Experimentally, Bi2Mo3O12 (P21/c) has a band gap of 2.88 eV. We ran HSE on dibismuth trimolybdenum dodecaoxide (C2/c, #15) and found that its theoretical minimum direct energy gap is 3.78 eV, its theoretical fundamental gap including spin–orbit effects is 3.41 eV and its theoretical min. direct gap (incl. SOC) is 3.45 eV.
When Zr3Ir5 (Cmmm) is calculated with r²SCAN, the ε″ (interband, 3 eV) is 23 and the ε″ (interband, 5 eV) is 17.
We ran r²SCAN+rVV10 shifted to the HSE06 gap on Br4 Hg1 Sr1 (I4₁/a, #88) and found that its direct absorption onset at α = 1 μm⁻¹ is 3.34 eV, its theoretical blueshift of the absorption onset from the bandgap is 0.01 eV, its direct absorption onset at α = 10 μm⁻¹ is 3.71 eV, its optical absorption coefficient for vertical transitions at a wavelength of 589 nm is 0.00 per μm and its ideal solar cell efficiency for a 0.5 μm thick absorber with direct absorption only is 2.0 %.
When KGaTe3 (P1) is calculated with r²SCAN+rVV10, the distance to the convex hull is 48 meV per atom, the cohesive energy per atom is 2.92 eV atom⁻¹, the ρ is 4.33 g cm⁻³ and the spin-orbit-corrected formation energy per atom is -0.618 eV atom⁻¹.
We ran r²SCAN on Y2IrAs (Amm2) and found that its EFG tensor eigenvalue Vzz for As is -8.80 ×10²¹ V/m², its electric field gradient asymmetry η at the arsenic nucleus is 0.29, its absolute value of eQV_zz/h at the arsenic nucleus is 66.2 MHz and its highest ν_NQR(As) is 33.5 MHz.
We ran r²SCAN on Ag1 In3 Ti12 (P4/mmm, #123) and found that its ρλ product along the least favorable axis is 46.9 ×10⁻¹⁶ Ω m² and its degree of transport spin polarisation is 35 %.
We ran r²SCAN+rVV10 on La4 Na1 Se5 (I4/m, #87) and found that its EFG tensor eigenvalue Vzz for Na is -0.13 ×10²¹ V/m², its electric field gradient asymmetry η at the sodium nucleus is 0.00, its absolute value of eQV_zz/h at the sodium nucleus is 0.338 MHz, its highest ν_NQR(Na) is 0.169 MHz, its EFG tensor eigenvalue Vzz for La is -0.32 ×10²¹ V/m² and its electric field gradient asymmetry η at the lanthanum nucleus is 0.88.
We ran r²SCAN+rVV10 on Ag5 Sr1 Te4 (Immm, #71) and found that its real dielectric function ε1(633 nm) is 7.4 and its imaginary part of the relative permittivity at 633 nm is 2.9.
When Cu2 O7 Sr2 Y2 (Ima2, #46) is calculated with r²SCAN, the conduction-band density-of-states effective mass is 2.3 m₀, the effective density of states at the conduction band edge at room temperature is 8.9e+19 cm^-3, the separation between the lowest conduction band and the next one of the same spin is 0.00 eV, the hole mass is 0.61 m₀, the density-of-states mass md* for holes is 2.8 m₀ and the 300 K effective density of valence-band states NV is 1.2e+20 cm^-3.
When Ag1 Br1 S3 (P1̄, #2) is calculated with r²SCAN+rVV10, the smallest sulfur–sulfur separation d_min is 2.06 angstrom and the distance between the nearest silver and bromine atoms is 2.74 angstrom.
We ran r²SCAN on Ag2 Mg1 Y1 (P6₃/mmc, #194) and found that its stiffness coefficient c11 is 102 GPa, its stiffness coefficient c12 is 57.9 GPa, its stiffness coefficient c13 is 51.3 GPa, its stiffness coefficient c33 is 119 GPa and its stiffness coefficient c44 is 25.2 GPa.
We ran r²SCAN+rVV10 on As4 Ge1 Sr4 (P4₂/nmc, #137) and found that its distance to the convex hull is 30 meV per atom, its cohesive energy per atom is 3.84 eV atom⁻¹ and its ρ is 4.59 g cm⁻³.